1. Al$_{6}$Re (Cmcm), aluminum vacancy: r2SCAN + transition-state theory with r2SCAN vibrations (remark: this method missed its lab check on diffusion in compounds) log10 of the defect's own diffusion coefficient in cm²/s at 300 °C (along a) -9.3
2. Si_ad on Pd/Si-terminated Pd$_{2}$Si(0001) (Fe$_{2}$P prototype), most stable termination, unreconstructed: PBEsol + transition-state theory with r2SCAN vibrations (remark: the same calculation in r2SCAN missed its lab check on pure metals' adatoms; the vibrations may not be converged with the k-points; the crystal distorts easily, so it may depend on the cell; may be far off, as the crystal is nearly unstable) log10 of the defect's own diffusion coefficient in cm²/s at 300 °C -10.3, log10 of the surface mass-transport diffusivity δD in cm³/s at 100 °C (stoichiometric crystal) -33.7, log10 of the surface mass-transport diffusivity δD in cm³/s at 300 °C (stoichiometric crystal) -25.1, log10 of the surface mass-transport diffusivity δD in cm³/s at 400 °C (stoichiometric crystal) -22.8
3. Zr_ad on Al/Zr-terminated ZrAl(001) (CrB prototype), surface reconstruction not considered: r2SCAN + transition-state theory with r2SCAN vibrations (remark: this method missed its lab check on pure metals' adatoms; its lowest form is Zr on Al's site plus Al adatom; may include the magnetism of the slab's underside; uses lower magnetic states in which it wasn't relaxed; this ideal face wouldn't be stable in equilibrium) log10 of the defect's own diffusion coefficient in cm²/s at 300 °C (along [100]) -17.4
4. Si adatom on Si-terminated fluorite CoSi2(311), most stable termination, unreconstructed: r2SCAN + transition-state theory with r2SCAN vibrations (remark: this method missed its lab check on pure metals' adatoms; the vibrations may not be converged with the k-points; this ideal face wouldn't be stable in equilibrium) log10 of the defect's own diffusion coefficient in cm²/s at 300 °C (along [0-11]) -9.0
5. Al adatom on HfAl(001) (CrB prototype, Al/Hf termination), surface reconstruction not considered: r2SCAN + transition-state theory with r2SCAN vibrations (remark: this method missed its lab check on pure metals' adatoms; uses lower magnetic states in which it wasn't relaxed; this ideal face wouldn't be stable in equilibrium) log10 of the defect's own diffusion coefficient in cm²/s at 300 °C (along [100]) -6.7
6. tantalum monovacancy on the mixed silicon–tantalum termination of CuAl$_{2}$-type Ta$_{2}$Si(101), most stable termination, unreconstructed: PBEsol + transition-state theory with r2SCAN vibrations (remark: the same calculation in r2SCAN missed its lab check on pure metals' adatoms; a lower path may exist; this ideal face wouldn't be stable in equilibrium) log10 of the defect's own diffusion coefficient in cm²/s at 300 °C (across [-1-11]) -31.1, log10 of the surface mass-transport diffusivity δD in cm³/s at 100 °C (across [-1-11], stoichiometric crystal) -58.9, log10 of the surface mass-transport diffusivity δD in cm³/s at 300 °C (across [-1-11], stoichiometric crystal) -42.0, log10 of the surface mass-transport diffusivity δD in cm³/s at 400 °C (across [-1-11], stoichiometric crystal) -37.3
7. aluminum adatom on the L1_2-type Al$_{3}$Sc(211) face terminated by both aluminum and scandium, most stable termination, unreconstructed: PBEsol + transition-state theory with r2SCAN vibrations (remark: the same calculation in r2SCAN missed its lab check on pure metals' adatoms) log10 of the defect's own diffusion coefficient in cm²/s at 300 °C (along [01-1]) -6.5, log10 of the surface mass-transport diffusivity δD in cm³/s at 100 °C (along [01-1], stoichiometric crystal) -21.5, log10 of the surface mass-transport diffusivity δD in cm³/s at 300 °C (along [01-1], stoichiometric crystal) -17.1, log10 of the surface mass-transport diffusivity δD in cm³/s at 400 °C (along [01-1], stoichiometric crystal) -15.8
8. TiSi2 (Cmcm), interstitial Si: r2SCAN + transition-state theory with r2SCAN vibrations (remark: this method missed its lab check on diffusion in compounds) log10 of the defect's own diffusion coefficient in cm²/s at 300 °C (along a) -9.0